Calculated properties

reaction Ir(C2H4)(Cp)* → Ir(Cp)* + C2H4* on Si-terminated IrSi(011) (axes b < a < c)
functional: harmonic transition-state theory on r2SCAN+rVV10//rev-vdW-DF2
remark: the same calculation in rev-vdW-DF2 missed its lab check on barriers
log10 of the rate constant of the forward reaction in s⁻¹ at 200 °C: 7.1
log10 of the rate constant of the forward reaction in s⁻¹ at 300 °C: 8.0
log10 of the rate constant of the forward reaction in s⁻¹ at 400 °C: 8.7
log10(k_rev/s⁻¹) at 300 °C, per site at unit coverages: -2.1

the reaction NiCp2* → Ni(cyclo[CCHCHCHCH])(Cp)* + H* on Ni/Si-terminated NiSi(111) precovered with 1.9 (Cp) per nm², 1.54 nm² cell
functional: harmonic transition-state theory on RPBE//rev-vdW-DF2
remark: may be too fast, as any rise to the separated fragments isn't counted
log10 of the rate constant of the forward reaction in s⁻¹ at 200 °C: 2.3
log10 of the rate constant of the forward reaction in s⁻¹ at 300 °C: 4.4
log10 of the rate constant of the forward reaction in s⁻¹ at 400 °C: 5.8

reaction Rh(acac)(cod)* → Rh(acac)* + cod* on Rh(111) precovered with 2.5 CH3 per nm², 1.57 nm² cell, acac: acetylacetonate, cod: 1,5-cyclooctadiene
functional: harmonic transition-state theory on optB88-vdW//rev-vdW-DF2
remark: the same calculation in rev-vdW-DF2 missed its lab check on clean surfaces' barriers; the layer rearranges into a higher form than its reference, and a lower one may exist; the search may have missed a lower arrangement of the layer; DFT didn't follow the whole path; may be too fast, as any rise to the separated fragments isn't counted
log10 of the rate constant of the forward reaction in s⁻¹ at 200 °C: -2.0
log10 of the rate constant of the forward reaction in s⁻¹ at 300 °C: 0.8
log10 of the rate constant of the forward reaction in s⁻¹ at 400 °C: 2.8

elementary step SiClF3* + * → SiF3* + Cl* on NiSi2(111) with Si termination
functional: harmonic transition-state theory on optB88-vdW//rev-vdW-DF2
remark: the same calculation in rev-vdW-DF2 missed its lab check on barriers
log10 of the rate constant of the forward reaction in s⁻¹ at 200 °C: 4.9
log10 of the rate constant of the forward reaction in s⁻¹ at 300 °C: 6.2
log10 of the rate constant of the forward reaction in s⁻¹ at 400 °C: 7.0
log10(k_rev/s⁻¹) at 300 °C, per site at unit coverages: -0.9
log10 of the reactive sticking coefficient at 300 °C: -6.8